pristine Al(111), ordered monolayer of the alkyne C10H18 (R-C≡CH → RCC* + ½ H2, R = octyl), Γ = 3.63 molecules nm⁻², 1/cell by r²SCAN+rVV10 on rev-vdW-DF2 geometries (remark: not checked against measurements) → Φ_bare 4.17 eV
pristine Ir(111), ordered monolayer of the phosphonic acid C11H25O4P (R-PO(OH)2 → RPO3H* + ½ H2, R = 11-hydroxyundecyl), Γ = 3.93 molecules nm⁻², 1/cell by BEEF-vdW on rev-vdW-DF2 geometries (remark: not checked against measurements) → Φ_bare 5.71 eV
pristine Ti(0001), ordered monolayer of the amine C4H11N (R-NH2 → RNH2*, R = butyl), Γ = 4.49 molecules nm⁻², 1/cell by BEEF-vdW on rev-vdW-DF2 geometries (remark: not checked against measurements; r2SCAN+rVV10's magnetism here may be an artefact) → Φ_bare 4.53 eV
bare Cu(100), ordered monolayer of the phosphonic acid C11H26NO3P (R-PO(OH)2 → RPO3H* + ½ H2, R = 11-aminoundecyl), 5.26 molecules per nm², 2 per cell by optB88-vdW on rev-vdW-DF2 geometries (remark: not checked against measurements; noisy by about 0.05 eV) → Φ_bare 4.83 eV
pristine Ta(110), ordered monolayer of the carboxylic acid C7H6O2 (R-COOH → RCOO* + ½ H2, R = phenyl), Γ = 3.72 molecules nm⁻², 2/cell by BEEF-vdW on rev-vdW-DF2 geometries (remark: not checked against measurements) → Φ_bare 5.01 eV